First-principles data

At the DFT-r2SCAN level, Nb₃CrAl₂C₂ (space group P3m1) shows a density of states within about 0.4 eV of the Fermi level of 0.443 states/eV per atom.
At the HSE12s level, MoSi2-type Au2Al (space group I4/mmm) shows a density of states within about 0.4 eV of the Fermi level of 0.208 states/eV per atom.
According to DFT-PBEsol, the (110) surface of MgScRhPd (space group F-43m) (4.5 Å film) has a surface energy of 1.45 J/m2.
At the PBE0 level, BaSrSi (space group Pnma) shows a computed widest gap near the Fermi level of 0.945 eV and a computed gap between filled and empty levels of 0.945 eV.
At the GAM level, a neutral In vacancy (4-fold site) in CuBiIn4Se8 (space group R3m) (28-atom cell, from the pure elements) (remark: doubtful: it includes the strain energy of another functional's geometry) shows a formation energy of 1.87 eV.
According to PBEsol+D3, the (10-11) surface of Ba2Au3 (space group R-3m) (12.2 Å film) (remark: doubtful: it includes the strain energy of another functional's geometry) has a surface energy of 0.87 J/m2.
According to DFT-PBEsol, CaCo₄In₆ (space group I4̄2m) has a volume of 18.9 Å³/atom.
According to mBJ, Al₇NAs₆ (space group R3) has a computed widest gap near the Fermi level of 1.976 eV and a computed gap between filled and empty levels of 1.976 eV.
According to MS0, Hf₃Co₂Ga₄ (space group P3) has a density of states within about 0.4 eV of the Fermi level of 0.480 states/eV per atom.
At the PET-OMat-S (machine-learned potential) level, Sc₄TiAs₅ (space group I4/m) shows a lowest optical phonon at the zone centre (negative if imaginary) of 105.8 cm⁻¹.
At the r2SCAN+SOC level, the (100) surface plane of YNi₄Sn₆ (space group I4̄2m) (slab thickness = 10.1 Å) shows a computed band gap of 0.00 eV.
At the HISS level, a neutral La-on-Au antisite (site 1 of 3) in La2Au4GaSi3 (space group P-4m2) (30-atom cell) shows a density of states within about 0.4 eV of the Fermi level of 0.278 states/eV per atom.
According to r2SCAN+SOC, a neutral Ru-on-La antisite defect (Ru_La) in SrLaRu₂Ge₂ (space group P4mm) (24-atom simulation cell) has a density of states within about 0.4 eV of the Fermi level of 0.704 states/eV per atom.
According to DFT-r2SCAN, a Nb dopant on a Sn site (Nb_Sn) (next to 2 S and 4 Te) in TiSn₃S₄Te₄ (space group C2) (substituted fraction x = 1/6) has a density of states within about 0.4 eV of the Fermi level of 0.330 states/eV per atom.
At the DFT-HSE06 level, a neutral O vacancy defect (Vac_O) in NaRa₂O₆At (space group Fm3̄m) (30-atom simulation cell) (remark: doubtful) shows a computed widest gap near the Fermi level of 1.223 eV.
At the DFT-HSE06 level, HgZn2S3 (space group R3m) shows a computed smallest direct gap of 1.747 eV.